hybrid DFT (HSE06) gives an interstitial nitrogen atom (N_i) in low quartz (SiO2) (overall spin moment 1 μB when the defect charge is -2, 0 μB when it is -3, metastable arrangement when it is -2) (remark: one charge is never the lowest (negative U); an unsure charge correction; such values missed their lab check) an energy released on relaxing charge state -2 from the equilibrium geometry of charge state -3 to its own of 1.72 eV and an energy released on relaxing charge state -3 from the equilibrium geometry of charge state -2 to its own of 2.41 eV.

HISS predicts that strontium on the hafnium site (Sr_Hf) in monoclinic HfO2 [P2_1/c] (overall spin moment 0 μB when the defect charge is 0, 1 μB when it is -1, metastable arrangement when it is -1) (remark: one charge is never the lowest (negative U); from an extrapolated curve; such values missed their lab check) has an energy released on relaxing charge state 0 from the equilibrium geometry of charge state -1 to its own of 3.36 eV.

HISS predicts that P on Si's site next to interstitial H in beta-Si3N4 [P63/m] (net spin 0 μB at charge 0 and 1 μB at charge -1) (remark: it has rearranged away from the named sites; one charge is never the lowest (negative U); such values missed their lab check) has an energy released on relaxing charge state 0 from the equilibrium geometry of charge state -1 to its own of 2.29 eV, a S (q = 0, from the q = -1 geometry) of 32, an effective phonon energy at charge 0, 0/-1 configuration coordinate of 69 meV, an effective phonon energy at charge -1, 0/-1 configuration coordinate of 37 meV and a PL band width W(0 K) for hole capture by the -1 state of 0.63 eV.